First-principles data

compound	case	method	remark	(0/+) CTL above the VBM [eV]	(0/+) CTL below the CBM [eV]
ZnTe	nickel interstitial defect (Ni_i)	r²SCAN+rVV10 with HSE06 band edges	a lower state may be missing; spin-orbit coupling matters here, and is left out; less sure for a partly filled d or f shell	0.71	1.61